Calculated properties

Within PBEsol ΔSCF on r²SCAN+rVV10 geometries, a surface S atom (bonded to Ge, and to In of the adsorbate; accepting an H bond from S; 0.1 Å below the adsorbate-free surface's top heavy atom) beside the adsorbed product of the step S-H* + InMe3 → S-InMe2* + CH4 on Ge(100)-(2×1), with one SH and one H on each dimer, and every SH on the same side of the row (coverage 0.78 per nm²) (remark: its lab check passed, but had no case like this; the product may have lower forms) is found to have a core-level S 2p3/2 binding energy (from the vacuum level of the adsorbate-free surface, calibrated to one measured line) of 166.02 eV.
An S atom (in C8H21HfN2S; bonded to H and Hf; accepting an H bond from O) of the adsorbed product of the step O-Hf(NEt2)3* + H2S → O-Hf(NEt2)2(SH)* + HNEt2 (earlier: Hf(NEt2)4 binds at O-H and loses NEt2 as HNEt2) on α-cristobalite SiO2(101) surface with 4.9 single silanol groups per nm² (coverage 0.61 per nm²) was studied in PBEsol ΔSCF on r²SCAN+rVV10 geometries (remark: its lab check passed, but had no case like this; the product may have lower forms), where its core-level S 2p3/2 binding energy (from the vacuum level of the adsorbate-free surface, calibrated to one measured line) equals 167.47 eV.